At the r2SCAN+rVV10 level, As2 Ca1 Sr1 Zn1 (space group Cmc21) shows a computed band gap of the nonpolar reference structure of 0.45 eV.
According to r²SCAN, Bi2CrO6 (space group Aea2) has a computed band gap of the nonpolar reference structure of 1.84 eV.